Relaxed structures from a DFT study of the reaction TiCl4 → TiCl3* + Cl* (dissociative adsorption) on bare GaN(10-10)

They can include metastable forms, forms that only their symmetry keeps from distorting, and reference structures, such as a clean host or a free molecule. Many lattices were held, and may come from another functional. Learned potentials proposed many of the starting structures, and made any amorphous part.

A slab (4 Cl, 48 Ga, 48 N and 1 Ti atoms), relaxed in r2SCAN+rVV10 with the first 48 atoms held:
101
Lattice="10.8451 0 0 -4.9375 9.0948 0 0 0 25" pbc="T T F"
N 8.517 0.959 6
N 0.464 2.475 6
N 3.256 3.991 6
N 6.048 5.507 6
N -2.005 7.022 6
N 0.787 8.538 6
Ga 1.319 0.9 6.248
Ga 4.111 2.416 6.248
Ga 6.903 3.932 6.249
Ga -1.15 5.448 6.248
Ga 1.642 6.963 6.248
Ga 4.434 8.479 6.248
Ga 6.825 0.746 6.797
Ga -1.228 2.262 6.797
Ga 1.564 3.777 6.797
Ga 4.356 5.293 6.797
Ga -3.697 6.809 6.797
Ga -0.904 8.325 6.797
N 3.105 0.939 6.881
N 5.897 2.455 6.882
N -2.155 3.97 6.882
N 0.637 5.486 6.881
N 3.429 7.002 6.881
N -4.624 8.518 6.881
N 7.118 0.207 8.729
N -0.935 1.723 8.729
N 1.857 3.238 8.729
N 4.649 4.754 8.729
N -3.404 6.27 8.729
N -0.612 7.786 8.729
Ga -0.011 0.02 8.779
Ga 2.781 1.536 8.779
Ga 5.574 3.052 8.779
Ga -2.48 4.567 8.779
Ga 0.313 6.083 8.779
Ga 3.105 7.599 8.779
N 1.699 0.199 9.649
Ga 8.215 1.515 9.622
N 4.491 1.715 9.649
Ga 0.163 3.03 9.622
N 7.283 3.232 9.65
Ga 2.955 4.546 9.622
N -0.77 4.747 9.649
Ga 5.747 6.062 9.622
N 2.023 6.262 9.649
Ga -2.306 7.577 9.622
N 4.815 7.778 9.649
Ga 0.486 9.093 9.622
Ga 1.408 0.77 11.534
N 8.541 0.962 11.465
Ga 4.157 2.281 11.478
N 0.464 2.481 11.497
Ga 6.994 3.819 11.478
N 3.255 3.995 11.478
Ga -1.084 5.294 11.527
N 6.044 5.51 11.481
Ga 1.711 6.811 11.508
N -2.014 7.019 11.494
Ga 4.534 8.337 11.509
N 0.773 8.526 11.465
Ga 6.838 0.739 12.307
N 5.896 2.451 12.316
Ga 9.599 2.28 12.392
Ga 1.559 3.816 12.389
Ga 4.325 5.348 12.374
N 0.607 5.51 12.414
Ga 7.117 6.833 12.396
N 3.412 7.038 12.368
Ga -0.923 8.351 12.361
N -4.623 8.558 12.423
N 3.128 0.987 12.474
N 8.644 3.979 12.459
N 7.148 0.18 14.133
Ga 5.57 3.084 14.057
N 4.643 4.746 14.213
N 9.897 1.705 14.294
N 1.888 3.225 14.258
Ga 0.337 6.045 14.349
N 7.441 6.238 14.267
Ga 3.144 7.54 14.3
N -0.601 7.785 14.276
Ga 2.81 1.538 14.409
Ga 8.355 4.538 14.386
Ga 5.914 9.077 14.365
Ga 5.448 0.072 14.893
Ga 0.102 3.168 14.906
Ga -2.396 7.708 14.909
Ga 8.158 1.52 15.049
Ga 2.894 4.673 15.106
Ga 5.68 6.151 15.107
N 2.012 6.293 15.117
N 4.814 7.775 15.118
N 1.725 0.215 15.172
N 7.143 3.174 15.207
N -0.789 4.735 15.153
N 4.669 1.767 15.296
Ti 5.755 2.793 16.68
Cl 7.526 0.919 17.14
Cl 3.368 3.752 17.119
Cl 6.19 5.203 17.174
Cl 5.55 2.407 18.874

A slab (4 Cl, 48 Ga, 48 N and 1 Ti atoms), relaxed in r2SCAN+rVV10 with the first 48 atoms held:
101
Lattice="10.8451 0 0 -4.9375 9.0948 0 0 0 25" pbc="T T F"
N 8.517 0.959 6
N 0.464 2.475 6
N 3.256 3.991 6
N 6.048 5.507 6
N -2.005 7.022 6
N 0.787 8.538 6
Ga 1.319 0.9 6.248
Ga 4.111 2.416 6.248
Ga 6.903 3.932 6.249
Ga -1.15 5.448 6.248
Ga 1.642 6.963 6.248
Ga 4.434 8.479 6.248
Ga 6.825 0.746 6.797
Ga -1.228 2.262 6.797
Ga 1.564 3.777 6.797
Ga 4.356 5.293 6.797
Ga -3.697 6.809 6.797
Ga -0.904 8.325 6.797
N 3.105 0.939 6.881
N 5.897 2.455 6.882
N -2.155 3.97 6.882
N 0.637 5.486 6.881
N 3.429 7.002 6.881
N -4.624 8.518 6.881
N 7.118 0.207 8.729
N -0.935 1.723 8.729
N 1.857 3.238 8.729
N 4.649 4.754 8.729
N -3.404 6.27 8.729
N -0.612 7.786 8.729
Ga -0.011 0.02 8.779
Ga 2.781 1.536 8.779
Ga 5.574 3.052 8.779
Ga -2.48 4.567 8.779
Ga 0.313 6.083 8.779
Ga 3.105 7.599 8.779
N 1.699 0.199 9.649
Ga 8.215 1.515 9.622
N 4.491 1.715 9.649
Ga 0.163 3.03 9.622
N 7.283 3.232 9.65
Ga 2.955 4.546 9.622
N -0.77 4.747 9.649
Ga 5.747 6.062 9.622
N 2.023 6.262 9.649
Ga -2.306 7.577 9.622
N 4.815 7.778 9.649
Ga 0.486 9.093 9.622
Ga 1.398 0.769 11.522
N 8.535 0.953 11.457
Ga 4.148 2.28 11.465
N 0.476 2.488 11.473
Ga 6.997 3.829 11.459
N 3.247 3.999 11.5
Ga -1.08 5.301 11.527
N 6.029 5.509 11.489
Ga 1.709 6.811 11.516
N -2.01 7.024 11.496
Ga 4.531 8.335 11.511
N 0.79 8.539 11.496
Ga -1.241 2.292 12.348
N 5.913 2.434 12.267
Ga 6.875 0.732 12.368
Ga 1.537 3.809 12.42
N 8.637 3.988 12.44
Ga 4.309 5.361 12.394
N 0.606 5.513 12.422
Ga 7.117 6.831 12.391
N 3.398 7.055 12.4
Ga -0.921 8.358 12.367
N -4.621 8.546 12.407
N 3.115 0.988 12.453
Ga 5.563 3.088 13.959
N 9.907 1.714 14.147
N 7.182 0.224 14.295
N 1.835 3.223 14.308
N 4.644 4.739 14.251
N 7.437 6.228 14.267
N -0.591 7.789 14.285
Ga 5.901 9.094 14.335
Ga 2.765 1.544 14.368
Ga 8.367 4.538 14.364
Ga 0.332 6.024 14.364
Ga 3.135 7.543 14.354
Ga 5.418 0.109 14.899
Ga -2.396 7.704 14.902
Ga 0.037 3.1 15.039
N 1.716 0.205 15.143
Ga 2.873 4.645 15.127
Ga 5.686 6.169 15.114
N 2.01 6.271 15.149
N 4.821 7.784 15.119
Ga 8.294 1.555 15.174
N 4.605 1.813 15.158
N 7.103 3.148 15.213
N -0.804 4.732 15.159
Ti 5.65 2.894 16.473
Cl 9.505 1.821 17.074
Cl 3.399 3.688 17.206
Cl 6.177 5.208 17.213
Cl 6.226 1.321 17.9

A slab (4 Cl, 48 Ga, 48 N and 1 Ti atoms), relaxed in r2SCAN+rVV10 with the first 48 atoms held:
101
Lattice="10.8451 0 0 -4.9375 9.0948 0 0 0 25" pbc="T T F"
N 8.517 0.959 6
N 0.464 2.475 6
N 3.256 3.991 6
N 6.048 5.507 6
N -2.005 7.022 6
N 0.787 8.538 6
Ga 1.319 0.9 6.248
Ga 4.111 2.416 6.248
Ga 6.903 3.932 6.249
Ga -1.15 5.448 6.248
Ga 1.642 6.963 6.248
Ga 4.434 8.479 6.248
Ga 6.825 0.746 6.797
Ga -1.228 2.262 6.797
Ga 1.564 3.777 6.797
Ga 4.356 5.293 6.797
Ga -3.697 6.809 6.797
Ga -0.904 8.325 6.797
N 3.105 0.939 6.881
N 5.897 2.455 6.882
N -2.155 3.97 6.882
N 0.637 5.486 6.881
N 3.429 7.002 6.881
N -4.624 8.518 6.881
N 7.118 0.207 8.729
N -0.935 1.723 8.729
N 1.857 3.238 8.729
N 4.649 4.754 8.729
N -3.404 6.27 8.729
N -0.612 7.786 8.729
Ga -0.011 0.02 8.779
Ga 2.781 1.536 8.779
Ga 5.574 3.052 8.779
Ga -2.48 4.567 8.779
Ga 0.313 6.083 8.779
Ga 3.105 7.599 8.779
N 1.699 0.199 9.649
Ga 8.215 1.515 9.622
N 4.491 1.715 9.649
Ga 0.163 3.03 9.622
N 7.283 3.232 9.65
Ga 2.955 4.546 9.622
N -0.77 4.747 9.649
Ga 5.747 6.062 9.622
N 2.023 6.262 9.649
Ga -2.306 7.577 9.622
N 4.815 7.778 9.649
Ga 0.486 9.093 9.622
Ga 1.408 0.769 11.533
N 8.542 0.962 11.464
Ga 4.156 2.281 11.478
N 0.464 2.481 11.497
Ga 6.994 3.819 11.477
N 3.254 3.995 11.478
Ga -1.084 5.295 11.527
N 6.046 5.511 11.481
Ga 1.711 6.81 11.508
N -2.013 7.02 11.494
Ga 4.534 8.336 11.509
N 0.773 8.525 11.465
Ga 6.838 0.738 12.303
N 5.896 2.451 12.315
Ga 9.599 2.28 12.392
Ga 1.559 3.815 12.388
Ga 4.326 5.347 12.372
N 0.608 5.509 12.414
Ga 7.118 6.834 12.394
N 3.412 7.038 12.368
Ga -0.922 8.352 12.363
N -4.622 8.557 12.422
N 3.128 0.987 12.474
N 8.644 3.979 12.459
N 7.149 0.179 14.128
Ga 5.57 3.083 14.057
N 4.645 4.745 14.211
N 9.898 1.705 14.293
N 1.889 3.225 14.259
Ga 0.339 6.045 14.349
N 7.443 6.239 14.265
Ga 3.145 7.539 14.298
N -0.599 7.785 14.278
Ga 2.812 1.539 14.41
Ga 8.357 4.539 14.383
Ga -4.928 9.077 14.363
Ga 5.451 0.074 14.893
Ga 0.103 3.168 14.906
Ga -2.394 7.707 14.91
Ga 8.158 1.518 15.044
Ga 2.898 4.673 15.106
Ga 5.681 6.153 15.102
N 2.014 6.292 15.118
N 4.815 7.777 15.118
N 1.727 0.215 15.172
N 7.146 3.173 15.207
N -0.788 4.734 15.154
N 4.67 1.767 15.292
Ti 5.761 2.797 16.679
Cl 7.511 0.901 17.131
Cl 3.379 3.751 17.119
Cl 6.198 5.21 17.168
Cl 5.576 2.43 18.877

A slab (4 Cl, 48 Ga, 48 N and 1 Ti atoms), relaxed in r2SCAN+rVV10 with the first 48 atoms held:
101
Lattice="10.8451 0 0 -4.9375 9.0948 0 0 0 25" pbc="T T F"
N 8.517 0.959 6
N 0.464 2.475 6
N 3.256 3.991 6
N 6.048 5.507 6
N -2.005 7.022 6
N 0.787 8.538 6
Ga 1.319 0.9 6.248
Ga 4.111 2.416 6.248
Ga 6.903 3.932 6.249
Ga -1.15 5.448 6.248
Ga 1.642 6.963 6.248
Ga 4.434 8.479 6.248
Ga 6.825 0.746 6.797
Ga -1.228 2.262 6.797
Ga 1.564 3.777 6.797
Ga 4.356 5.293 6.797
Ga -3.697 6.809 6.797
Ga -0.904 8.325 6.797
N 3.105 0.939 6.881
N 5.897 2.455 6.882
N -2.155 3.97 6.882
N 0.637 5.486 6.881
N 3.429 7.002 6.881
N -4.624 8.518 6.881
N 7.118 0.207 8.729
N -0.935 1.723 8.729
N 1.857 3.238 8.729
N 4.649 4.754 8.729
N -3.404 6.27 8.729
N -0.612 7.786 8.729
Ga -0.011 0.02 8.779
Ga 2.781 1.536 8.779
Ga 5.574 3.052 8.779
Ga -2.48 4.567 8.779
Ga 0.313 6.083 8.779
Ga 3.105 7.599 8.779
N 1.699 0.199 9.649
Ga 8.215 1.515 9.622
N 4.491 1.715 9.649
Ga 0.163 3.03 9.622
N 7.283 3.232 9.65
Ga 2.955 4.546 9.622
N -0.77 4.747 9.649
Ga 5.747 6.062 9.622
N 2.023 6.262 9.649
Ga -2.306 7.577 9.622
N 4.815 7.778 9.649
Ga 0.486 9.093 9.622
Ga 1.399 0.759 11.511
N 8.515 0.96 11.482
Ga 4.182 2.286 11.498
N 0.473 2.476 11.484
Ga 6.977 3.787 11.512
N 3.255 3.992 11.478
Ga -1.076 5.303 11.507
N 6.043 5.499 11.484
Ga 1.72 6.82 11.508
N -2.005 7.025 11.481
Ga 4.516 8.338 11.507
N 0.788 8.536 11.475
Ga 6.807 0.762 12.362
N 3.113 0.974 12.424
Ga -1.24 2.293 12.351
N 5.865 2.466 12.424
Ga 1.554 3.82 12.372
N 8.671 3.992 12.403
Ga 4.326 5.325 12.371
N 0.616 5.513 12.393
Ga 7.129 6.836 12.351
N 3.417 7.034 12.393
Ga -0.909 8.351 12.362
N -4.632 8.545 12.403
N 7.124 0.195 14.233
N 1.888 3.224 14.247
N 4.644 4.72 14.245
N -0.606 7.775 14.231
Ga 2.756 1.504 14.295
N -0.913 1.696 14.251
Ga 5.614 3.056 14.295
Ga -2.459 4.533 14.336
Ga 0.337 6.048 14.32
N 7.451 6.237 14.251
Ga 3.121 7.559 14.32
Ga 5.914 9.078 14.337
Ga 8.148 1.649 14.887
Ga 0.1 3.175 14.891
Ga 5.659 6.192 14.89
Ga -2.381 7.707 14.887
N 1.708 0.198 15.13
N 7.279 3.224 15.13
N -0.768 4.748 15.129
Ga 2.884 4.676 15.065
N 2.009 6.287 15.106
N 4.813 7.777 15.128
Ga 0.5 9.066 15.069
N 4.494 1.711 15.288
Ti 4.426 1.834 17.192
Cl 3.289 3.966 17.24
Cl 0.678 8.705 17.284
Cl 2.767 0.914 18.309
Cl 6.111 2.697 18.315

A slab (4 Cl, 48 Ga, 48 N and 1 Ti atoms), relaxed in r2SCAN+rVV10 with the first 48 atoms held:
101
Lattice="10.8451 0 0 -4.9375 9.0948 0 0 0 25" pbc="T T F"
N 8.517 0.959 6
N 0.464 2.475 6
N 3.256 3.991 6
N 6.048 5.507 6
N -2.005 7.022 6
N 0.787 8.538 6
Ga 1.319 0.9 6.248
Ga 4.111 2.416 6.248
Ga 6.903 3.932 6.249
Ga -1.15 5.448 6.248
Ga 1.642 6.964 6.248
Ga 4.434 8.479 6.248
Ga 6.825 0.746 6.797
Ga -1.228 2.262 6.797
Ga 1.564 3.777 6.797
Ga 4.356 5.293 6.797
Ga -3.697 6.809 6.797
Ga -0.904 8.325 6.797
N 3.105 0.939 6.881
N 5.898 2.455 6.882
N -2.156 3.97 6.882
N 0.637 5.486 6.881
N 3.429 7.002 6.882
N -4.624 8.518 6.882
N 7.118 0.207 8.729
N -0.935 1.723 8.729
N 1.857 3.238 8.729
N 4.649 4.754 8.729
N -3.404 6.27 8.729
N -0.612 7.786 8.729
Ga -0.011 0.02 8.779
Ga 2.781 1.536 8.779
Ga 5.574 3.052 8.779
Ga -2.48 4.567 8.779
Ga 0.313 6.083 8.779
Ga 3.105 7.599 8.779
N 1.699 0.199 9.649
Ga 8.215 1.515 9.622
N 4.491 1.715 9.649
Ga 0.162 3.03 9.622
N 7.283 3.232 9.65
Ga 2.955 4.546 9.622
N -0.77 4.747 9.649
Ga 5.746 6.062 9.622
N 2.023 6.262 9.649
Ga -2.306 7.578 9.622
N 4.815 7.778 9.649
Ga 0.486 9.093 9.622
Ga 1.399 0.759 11.511
N 8.515 0.959 11.482
Ga 4.182 2.285 11.498
N 0.473 2.475 11.484
Ga 6.977 3.787 11.512
N 3.255 3.992 11.478
Ga -1.076 5.303 11.507
N 6.043 5.499 11.484
Ga 1.72 6.819 11.508
N -2.004 7.025 11.482
Ga 4.516 8.337 11.507
N 0.788 8.536 11.476
Ga 6.807 0.761 12.363
N 3.113 0.973 12.424
Ga -1.24 2.292 12.352
N 5.865 2.465 12.424
Ga 1.555 3.819 12.371
N 8.671 3.992 12.404
Ga 4.326 5.323 12.372
N 0.617 5.512 12.393
Ga 7.13 6.836 12.351
N 3.417 7.032 12.392
Ga -0.908 8.351 12.364
N -4.632 8.544 12.403
N 7.124 0.193 14.233
N 1.889 3.222 14.246
N 4.644 4.718 14.246
N -0.605 7.773 14.233
Ga 2.756 1.503 14.295
N -0.913 1.694 14.25
Ga 5.614 3.054 14.297
Ga -2.457 4.531 14.338
Ga 0.337 6.046 14.32
N 7.452 6.235 14.251
Ga 3.122 7.557 14.319
Ga 5.915 9.076 14.336
Ga 8.149 1.646 14.888
Ga 0.101 3.172 14.892
Ga 5.66 6.19 14.891
Ga -2.381 7.705 14.888
N 1.709 0.197 15.129
N 7.28 3.221 15.13
N -0.766 4.746 15.129
Ga 2.883 4.674 15.066
N 2.01 6.286 15.107
N 4.814 7.775 15.127
Ga 0.502 9.062 15.075
N 4.494 1.709 15.289
Ti 4.422 1.832 17.191
Cl 3.278 3.959 17.241
Cl 0.683 8.705 17.288
Cl 2.764 0.901 18.3
Cl 6.11 2.703 18.305

A slab (4 Cl, 48 Ga, 48 N and 1 Ti atoms), relaxed in r2SCAN+rVV10 with the first 48 atoms held:
101
Lattice="10.8451 0 0 -4.9375 9.0948 0 0 0 25" pbc="T T F"
N 8.517 0.959 6
N 0.464 2.475 6
N 3.256 3.991 6
N 6.048 5.507 6
N -2.005 7.022 6
N 0.787 8.538 6
Ga 1.319 0.9 6.248
Ga 4.111 2.416 6.248
Ga 6.903 3.932 6.249
Ga -1.15 5.448 6.248
Ga 1.642 6.963 6.248
Ga 4.434 8.479 6.248
Ga 6.825 0.746 6.797
Ga -1.228 2.262 6.797
Ga 1.564 3.777 6.797
Ga 4.356 5.293 6.797
Ga -3.697 6.809 6.797
Ga -0.904 8.325 6.797
N 3.105 0.939 6.881
N 5.897 2.455 6.882
N -2.155 3.97 6.882
N 0.637 5.486 6.881
N 3.429 7.002 6.881
N -4.624 8.518 6.881
N 7.118 0.207 8.729
N -0.935 1.723 8.729
N 1.857 3.238 8.729
N 4.649 4.754 8.729
N -3.404 6.27 8.729
N -0.612 7.786 8.729
Ga -0.011 0.02 8.779
Ga 2.781 1.536 8.779
Ga 5.574 3.052 8.779
Ga -2.48 4.567 8.779
Ga 0.313 6.083 8.779
Ga 3.105 7.599 8.779
N 1.699 0.199 9.649
Ga 8.215 1.515 9.622
N 4.491 1.715 9.649
Ga 0.163 3.03 9.622
N 7.283 3.232 9.65
Ga 2.955 4.546 9.622
N -0.77 4.747 9.649
Ga 5.747 6.062 9.622
N 2.023 6.262 9.649
Ga -2.306 7.577 9.622
N 4.815 7.778 9.649
Ga 0.486 9.093 9.622
Ga 1.38 0.757 11.499
N 8.515 0.958 11.49
Ga 4.188 2.288 11.489
N 0.453 2.468 11.479
Ga 6.99 3.783 11.51
N 3.255 3.993 11.476
Ga -1.078 5.296 11.505
N 6.044 5.498 11.489
Ga 1.724 6.833 11.507
N -2.005 7.02 11.477
Ga 4.519 8.344 11.521
N 0.803 8.551 11.482
Ga 1.532 3.817 12.33
Ga -0.898 8.342 12.339
Ga 6.831 0.769 12.415
N 3.11 0.961 12.388
Ga 9.591 2.274 12.409
N 5.868 2.463 12.406
N -2.166 3.989 12.399
Ga 4.325 5.335 12.359
N 0.619 5.521 12.388
Ga 7.131 6.84 12.354
N 3.413 7.039 12.414
N -4.625 8.551 12.429
Ga 2.713 1.497 14.207
N 1.868 3.22 14.196
N -3.376 6.225 14.241
N -0.607 7.766 14.215
N 7.131 0.218 14.296
N 9.915 1.696 14.274
Ga 5.676 3.063 14.26
Ga 8.395 4.501 14.335
N 4.639 4.696 14.257
Ga 0.327 6.036 14.311
Ga 0.004 0.005 14.387
Ga 3.134 7.59 14.359
Ga 0.087 3.153 14.919
Ga 2.849 4.69 14.914
Ga 5.684 6.162 14.885
Ga -2.381 7.692 14.876
Ga 0.498 9.054 15.034
N 7.285 3.23 15.12
N -0.76 4.747 15.137
N 2.008 6.283 15.131
N 4.848 7.738 15.111
N 1.752 0.207 15.179
N 4.473 1.722 15.193
Ga 8.195 1.606 15.254
Ti 4.087 1.709 16.97
Cl 8.575 0.946 17.299
Cl 2.205 2.874 17.379
Cl -0.056 8.652 17.381
Cl 5.573 2.972 17.901

A slab (4 Cl, 48 Ga, 48 N and 1 Ti atoms), relaxed in r2SCAN+rVV10 with the first 48 atoms held:
101
Lattice="10.8451 0 0 -4.9375 9.0948 0 0 0 25" pbc="T T F"
N 8.517 0.959 6
N 0.464 2.475 6
N 3.256 3.991 6
N 6.048 5.507 6
N -2.005 7.022 6
N 0.787 8.538 6
Ga 1.319 0.9 6.248
Ga 4.111 2.416 6.248
Ga 6.903 3.932 6.249
Ga -1.15 5.448 6.248
Ga 1.642 6.963 6.248
Ga 4.434 8.479 6.248
Ga 6.825 0.746 6.797
Ga -1.228 2.262 6.797
Ga 1.564 3.777 6.797
Ga 4.356 5.293 6.797
Ga -3.697 6.809 6.797
Ga -0.904 8.325 6.797
N 3.105 0.939 6.881
N 5.897 2.455 6.882
N -2.155 3.97 6.882
N 0.637 5.486 6.881
N 3.429 7.002 6.881
N -4.624 8.518 6.881
N 7.118 0.207 8.729
N -0.935 1.723 8.729
N 1.857 3.238 8.729
N 4.649 4.754 8.729
N -3.404 6.27 8.729
N -0.612 7.786 8.729
Ga -0.011 0.02 8.779
Ga 2.781 1.536 8.779
Ga 5.574 3.052 8.779
Ga -2.48 4.567 8.779
Ga 0.313 6.083 8.779
Ga 3.105 7.599 8.779
N 1.699 0.199 9.649
Ga 8.215 1.515 9.622
N 4.491 1.715 9.649
Ga 0.163 3.03 9.622
N 7.283 3.232 9.65
Ga 2.955 4.546 9.622
N -0.77 4.747 9.649
Ga 5.747 6.062 9.622
N 2.023 6.262 9.649
Ga -2.306 7.577 9.622
N 4.815 7.778 9.649
Ga 0.486 9.093 9.622
Ga 1.387 0.755 11.507
N 8.518 0.959 11.477
Ga 4.181 2.284 11.489
N 0.466 2.473 11.482
Ga 6.992 3.788 11.501
N 3.248 3.991 11.478
Ga -1.078 5.297 11.513
N 6.05 5.5 11.478
Ga 1.715 6.83 11.508
N -1.997 7.027 11.49
Ga 4.515 8.343 11.51
N 0.797 8.55 11.491
Ga 4.327 5.342 12.335
Ga 6.841 0.768 12.405
N 3.109 0.971 12.412
Ga 9.594 2.28 12.387
N 5.873 2.458 12.383
Ga 1.536 3.814 12.356
N 8.672 3.99 12.408
N 0.618 5.518 12.407
Ga 7.131 6.837 12.356
N 3.407 7.041 12.4
Ga -0.901 8.354 12.365
N -4.632 8.541 12.406
N -0.92 1.701 14.224
Ga 5.674 3.077 14.208
N 4.651 4.713 14.197
N 7.464 6.214 14.246
N 7.157 0.228 14.281
Ga 2.722 1.49 14.261
N 1.884 3.221 14.27
Ga 0.324 6.033 14.337
Ga 3.131 7.588 14.34
N -0.594 7.778 14.271
Ga 5.895 9.091 14.349
Ga 8.38 4.491 14.354
Ga 0.076 3.144 14.923
Ga 2.885 4.713 14.903
Ga 5.676 6.165 14.888
Ga -2.391 7.687 14.884
Ga 0.528 9.081 15.042
N 1.712 0.181 15.115
N 7.255 3.203 15.14
N -0.77 4.737 15.144
N 2.014 6.285 15.136
N 4.834 7.742 15.108
Ga 8.232 1.609 15.22
N 4.482 1.742 15.198
Ti 4.584 1.999 16.994
Cl 8.923 1.209 17.266
Cl 0.733 9.075 17.43
Cl 4.906 4.161 17.467
Cl 2.587 1.708 17.805

A slab (4 Cl, 48 Ga, 48 N and 1 Ti atoms), relaxed in r2SCAN+rVV10 with the first 48 atoms held:
101
Lattice="10.8451 0 0 -4.9375 9.0948 0 0 0 25" pbc="T T F"
N 8.517 0.959 6
N 0.464 2.475 6
N 3.256 3.991 6
N 6.048 5.507 6
N -2.005 7.022 6
N 0.787 8.538 6
Ga 1.319 0.9 6.248
Ga 4.111 2.416 6.248
Ga 6.903 3.932 6.249
Ga -1.15 5.448 6.248
Ga 1.642 6.964 6.248
Ga 4.434 8.479 6.248
Ga 6.825 0.746 6.797
Ga -1.228 2.262 6.797
Ga 1.564 3.777 6.797
Ga 4.356 5.293 6.797
Ga -3.697 6.809 6.797
Ga -0.904 8.325 6.797
N 3.105 0.939 6.881
N 5.898 2.455 6.882
N -2.156 3.97 6.882
N 0.637 5.486 6.881
N 3.429 7.002 6.882
N -4.624 8.518 6.882
N 7.118 0.207 8.729
N -0.935 1.723 8.729
N 1.857 3.238 8.729
N 4.649 4.754 8.729
N -3.404 6.27 8.729
N -0.612 7.786 8.729
Ga -0.011 0.02 8.779
Ga 2.781 1.536 8.779
Ga 5.574 3.052 8.779
Ga -2.48 4.567 8.779
Ga 0.313 6.083 8.779
Ga 3.105 7.599 8.779
N 1.699 0.199 9.649
Ga 8.215 1.515 9.622
N 4.491 1.715 9.649
Ga 0.162 3.03 9.622
N 7.283 3.232 9.65
Ga 2.955 4.546 9.622
N -0.77 4.747 9.649
Ga 5.746 6.062 9.622
N 2.023 6.262 9.649
Ga -2.306 7.578 9.622
N 4.815 7.778 9.649
Ga 0.486 9.093 9.622
Ga 1.356 0.762 11.464
N 8.526 0.969 11.477
Ga 4.205 2.309 11.46
N 0.461 2.484 11.493
Ga 6.969 3.782 11.529
N 3.241 3.992 11.488
Ga -1.083 5.291 11.513
N 6.042 5.506 11.496
Ga 1.736 6.82 11.513
N -2.001 7.021 11.494
Ga 4.513 8.344 11.524
N 0.805 8.533 11.463
N 3.119 0.917 12.267
Ga 6.812 0.77 12.361
Ga -1.245 2.294 12.404
N 5.845 2.467 12.445
Ga 1.522 3.843 12.392
N 8.658 3.993 12.42
Ga 4.324 5.315 12.393
N 0.607 5.534 12.395
Ga -3.71 6.837 12.363
N 3.43 7.03 12.411
Ga -0.859 8.311 12.372
N -4.613 8.563 12.449
Ga 2.781 1.562 13.966
N 7.113 0.198 14.177
N 1.859 3.216 14.247
N 9.913 1.709 14.282
N 4.651 4.705 14.268
Ga 0.344 6.027 14.348
N -3.384 6.269 14.283
Ga 3.11 7.573 14.348
N -0.551 7.799 14.289
Ga 10.828 0.02 14.363
Ga 5.568 3.006 14.371
Ga 8.385 4.51 14.36
Ga 5.657 6.184 14.902
Ga -2.311 7.683 14.898
Ga 8.118 1.607 14.962
Ga 0.091 3.134 15.117
Ga 2.899 4.643 15.109
N -0.782 4.754 15.138
N 2.033 6.253 15.107
N 4.836 7.783 15.143
Ga 5.492 0.018 15.208
N 1.812 0.291 15.16
N 4.309 1.627 15.226
N 7.252 3.207 15.157
Ti 2.832 1.396 16.485
Cl 6.515 0.045 17.162
Cl 0.583 2.19 17.195
Cl 3.374 3.702 17.216
Cl -1.646 8.992 18.008
